First-principles data

When (001)-oriented polar orthorhombic Hf0.5Zr0.5O2 (space group Pca2_1) between short-circuited (110)-oriented tungsten electrodes (film: ordered alloy of 8 cation planes, electrodes: bcc W strained to the film, interfaces: abrupt, single domain, P reference: cubic fluorite, added H at top interface: 1/2 per outermost cation, P direction: toward top interface) is calculated with r2SCAN+rVV10 (remark: not checked against measurements), the out-of-plane electric field in the film (negative if it opposes the polarization) is 0.9 MV/cm.